First-principles data

TiSi2O6 (space group C2) by revPBE (remark: doubtful: it includes the strain energy of another functional's geometry) → ΔH_mix relative to SiO2 (P3221) and TiO2 (P3221) 4.405 meV atom⁻¹